Within PBEsol, W substituting for Cu (W_Cu) (next to 4 Al and 4 Cu) in beta1-Cu₃Al (1 in 24) is found to have a substitution energy of 1.9 eV.

Within r2SCAN, a (110) film of TiRh₈ (about 11 Å thick ({100} on the underlying cubic axes), with Pd for the outermost Rh) is found to have a work function of 4.7 eV.

The (100) facet of FeCoNi₃ (I4mm, No. 107) (7.4 Å film) was studied in HSE06 (remark: doubtful: the cells may be in different spin or electronic states, so their differences needn't come from the stated change), where its net magnetic moment equals 1.5 μB/atom.

Within r2SCAN, neutral antisite Ag on the Pt sublattice (Ag_Pt) in PtAgF₆ (R-3, No. 148) (32-atom cell, from the pure elements) (remark: doubtful) is found to have a formation energy of 2.0 eV.